1. Rb2MgBr4 (I4/mmm): hybrid DFT (HSE06) computed electronic band gap 5.0 eV
2. Na3In2Hf4N8F (R-3m): hybrid DFT (HSE06) computed min. direct gap 2.23 eV, density ρ 7.94 g/cm^3, decomposition energy (negative if stable) 94 meV atom⁻¹
3. Ruddlesden–Popper Sr3V2O7 (I4/mmm): Meep, on r2SCAN+U with the gap of HSE06 WGP extinction ratio at 365 nm 0.2 dB, wire-grid transmission for the passed polarisation at 365 nm 96 %
4. ordered TlSe0.5S0.5 (Fmmm), temperature: 600, bands: hse06, carriers: holes, doping: 19: strained cells' stresses (r2SCAN+rVV10) longitudinal (P-wave) modulus fed into AMSET 52 GPa
5. Dy2CdGe2 (P4/mbm): DFT (PBEsol) heat of formation -0.8 eV per atom
6. MgBeTe2 (Pna2_1), temperature: 300, mass of: Be, mass: 24.3: Boltzmann equation in PET-MAD, on a structure that the potential relaxed and DFT didn't, with Be's mass set to 24.3 relative coherence contribution to the lattice thermal conductivity at 300 K (BTE, machine-learned potential, mass of one element modified) 0.67 %, four-phonon scattering fraction for heat-carrying phonons at 300 K (BTE, MLIP, one element's mass changed) 14.8 %, mean free path Λ50 at which the normalized cumulative κ_lat reaches 0.5 (BTE with an ML potential, one element's mass modified, T = 300 K) 107.2 nm, lattice thermal conductivity along the a axis at 300 K from the Boltzmann transport equation using a machine learning interatomic potential, with the mass of one element altered 13.47 W/(m·K), b-axis lattice thermal conductivity κ_lat at 300 K with mass substitution on one element (machine-learned interatomic potential, phonon BTE) 13.28 W/(m·K), lattice thermal conductivity along the c axis at 300 K (BTE, machine-learning potential) with the atomic mass of one element changed 14.83 W/(m·K)
7. SiBAs (Imm2), (112) surface plane: DFT (r2SCAN) surface formation energy 1.4 J/m2
8. Sc5Hf2N7 (C2/m): r2SCAN, for the best-conducting or the mean polarisation energy ħω_pl of the lowest plasma resonance (highest-conductivity or mean polarisation) 1.98 eV